First-principles data

## Ba1 Mn1 P2 Se8 (space group P-3)
HISS results
magnetic moment: 0.2 μB/atom

## C4 O1 Ti5(010) (space group Immm), film thickness 8.5 Å
HSE06 results
theoretical VBM–CBM gap: 0.0 eV

## orthorhombic Co2Si
SOGGA results
near-Fermi-level density of states (DOS, window half-width ≈ 0.4 eV): 1.017 states/eV per atom
near-EF spin polarization: -7.30 %
max. atomic spin moment ms: 0.390 Bohr magnetons

## MgGa2SiN4 (space group I-42m), (100) surface, 4.5 Å film
N12 results
work function: 5.4 eV

## Pt2Pd9Cu (space group P4/mmm), neutral Cu vacancy, 48-atom cell
PBEsol results
near-Fermi-level density of states (DOS, window half-width ≈ 0.4 eV): 1.526 states/eV per atom

## Nb1 Se8 V3 (space group Imm2)
HSE12s results
magnetic moment: 0.3 μB/atom

## Cu1 Ta1 Zn2(110) (space group P4mm), film thickness 4.0 Å
r²SCAN+D3(BJ) results
E_surf: 2.1 J/m^2

## Al2 Cu1 Pt3 (space group P4/mmm), neutral V_Cu, 24-atom host supercell
optB88-vdW results
near-Fermi-level density of states (DOS, window half-width ≈ 0.4 eV): 0.315 states/eV per atom

## Ga1 Se1 Zr1 (space group P4/nmm)
r2SCAN results
near-Fermi-level density of states (DOS, window half-width ≈ 0.4 eV): 0.466 states/eV per atom

## Ni2 Pd1 Ti2 (space group P4/mbm)
MACE-MPA-0 (machine-learned potential) results
formation energy from the elements: -0.5 eV atom⁻¹

## B1 Ca1 Co2 P1 (space group I4mm), Fe_Co, substitution level 1/10
r2SCAN results
substitutional energy: 0.4 eV

## As1 Ga3 In3 Sb5 (space group Cm), neutral In_Ga (next to 4 Sb), 36-atom host supercell
r2SCAN results
near-Fermi-level density of states (DOS, window half-width ≈ 0.4 eV): 0.053 states/eV per atom

## Ta1 W4 (space group I4/m)
r²SCAN+SOC results
near-Fermi-level density of states (DOS, window half-width ≈ 0.4 eV): 0.350 states/eV per atom

## W2Si (space group P-31m)
r2SCAN results
optical reflectance for 589 nm light: 49.50 %
RI at 589 nm: 4.481
RI at 193 nm: 1.610
Im(ñ) at 193 nm: 2.651

## C1 Sc5 Se4 (space group I4/m), P_Se, substitution level 1/12
PBEsol results
near-Fermi-level density of states (DOS, window half-width ≈ 0.4 eV): 0.433 states/eV per atom

## Ti2AlC MAX phase (space group P63/mmc)
PBEsol results
near-Fermi-level density of states (DOS, window half-width ≈ 0.4 eV): 0.392 states/eV per atom